Simulation summary

With ωB97M(2)//PBE0-D3(BJ), we obtain for the gas-phase reaction SiH3(NMe2) → SiH4 + MeN=CH2 (remark: not checked against measurements) a reaction enthalpy at 298 K of 135.7 kJ mol⁻¹.
Calculations on the gas-phase reaction Al(N(CH3)2)(CH3)2 → AlH(CH3)2 + CH3NCH2 with ωB97M-V//PBE0-D3(BJ) (remark: this method missed its lab check) yield a reaction enthalpy at 298 K of 188.6 kJ mol⁻¹.
With CCSD(T)//ωB97X-D3(BJ), we obtain for the formation of WH(CH3)(CO)5 from W(CO)5 and CH4 by gas-phase oxidative addition (remark: the same calculation in ωB97M-V missed its lab check on transition metals' reaction enthalpies) an enthalpy of reaction at 298 K of 36.8 kJ mol⁻¹.
With ωB97M(2)//PBE0-D3(BJ), we obtain for the gas-phase reaction Mg(EtCp)2 + NH3 → Mg(EtCp)(NH2) + EtCpH (remark: not checked against measurements) a reaction enthalpy at 298 K of 95.4 kJ mol⁻¹.
Calculations on the gas-phase reaction NbF5 + NH3 → NbF4(NH2) + HF with PBE0-D3(BJ) (remark: not checked against measurements) yield a reaction enthalpy at 298 K of 52.5 kJ mol⁻¹ and a reaction entropy at 298 K and 1 bar of 0 J/(mol K).
With optB88-vdW//PBE0-D3(BJ), we obtain for the gas-phase reaction Ru(CH2CHCH2)2(cod) → Ru(CH2CHCH2)(cod) + CH2CHCH2 (cod: 1,5-cyclooctadiene) (remark: not checked against measurements) a reaction enthalpy at 298 K of 245.5 kJ mol⁻¹.
With RPBE//PBE0-D3(BJ), we obtain for the gas-phase reaction cyclo[C(CH3)CH2CH2CH2CH] → MeCpH + H2 (MeCpH: 1-methylcyclopentadiene) (remark: not checked against measurements) a reaction enthalpy at 298 K of 81.7 kJ mol⁻¹.
With ωB97M-V//ωB97X-D3(BJ), we obtain for the exchange reaction TiF4(g) + BCl3(g) → TiClF3(g) + BCl2F(g) (remark: not checked against measurements) an enthalpy of reaction at 298 K of -31.8 kJ mol⁻¹, a ΔG_rxn (100 °C, 1 bar) of -39.4 kJ mol⁻¹, a ΔG_rxn (200 °C, 1 bar) of -41.3 kJ mol⁻¹, a ΔG_rxn (300 °C, 1 bar) of -43.2 kJ mol⁻¹ and a ΔG_rxn (400 °C, 1 bar) of -45.1 kJ mol⁻¹.
Calculations on the gas-phase reaction SiH2I2 + NH3 → SiH2I(NH2) + HI with r²SCAN-D4//PBE0-D3(BJ) yield a reaction enthalpy at 298 K of 16.1 kJ mol⁻¹.
Calculations on the gas-phase reaction YBr3 + NH3 → YBr2(NH2) + HBr with ωB97M-V//PBE0-D3(BJ) (remark: not checked against measurements) yield a reaction enthalpy at 298 K of 108.4 kJ mol⁻¹, a Δ_rG (298 K, 1 bar) of 105 kJ mol⁻¹, a Δ_rG (500 K, 1 bar) of 102 kJ mol⁻¹ and a Δ_rG (700 K, 1 bar) of 98 kJ mol⁻¹.
With ωB97M-V//ωB97X-D3(BJ), we obtain for the formation of RuH(NH2)(CO)3 from Ru(CO)3 and NH3 by gas-phase oxidative addition (remark: this method missed its lab check on transition metals' reaction enthalpies) an enthalpy of reaction at 298 K of -126.9 kJ mol⁻¹, a ΔG_rxn (100 °C, 1 bar) of -67.7 kJ mol⁻¹, a ΔG_rxn (200 °C, 1 bar) of -51.8 kJ mol⁻¹, a ΔG_rxn (300 °C, 1 bar) of -36.1 kJ mol⁻¹ and a ΔG_rxn (400 °C, 1 bar) of -20.6 kJ mol⁻¹.
Calculations on the gas-phase reaction Si(CH3)3(NHSi(CH3)3) + Si(CH3)(OSiH3)3 → Si(CH3)4 + Si(CH3)3(NHSi(OSiH3)3) (second reactant: a molecular model of a methyl; surface modeled: a low-k organosilicate) with r²SCAN-D4//ωB97X-D3(BJ) (remark: not checked against measurements) yield an enthalpy of reaction at 298 K of -11.7 kJ mol⁻¹.
Calculations on the gas-phase protolysis TiCpCl3 + HCOOH → Ti(HCOO)CpCl2 + HCl with CCSD(T)//ωB97X-D3(BJ) (remark: the same calculation in ωB97M-V missed its lab check on transition metals' reaction enthalpies) yield an enthalpy of reaction at 298 K of 14.7 kJ mol⁻¹.
With PBE0-D3(BJ)//ωB97X-D3(BJ), we obtain for the reaction of GeH4 with CH3OH to form GeH3OCH3 and H2 in the gas phase an enthalpy of reaction at 298 K of -6.4 kJ mol⁻¹.
With CCSD(T)//PBE0-D3(BJ), we obtain for the gas-phase reaction Al(N(CH3)2)3 → Al(N(CH3)2)2 + N(CH3)2 (remark: not checked against measurements) a reaction enthalpy at 298 K of 390.1 kJ mol⁻¹.
Calculations on the gas-phase reaction SiH3(NEt2) → SiH3(NHEt) + C2H4 with ωB97M(2)//PBE0-D3(BJ) (remark: not checked against measurements) yield a reaction enthalpy at 298 K of 74.0 kJ mol⁻¹.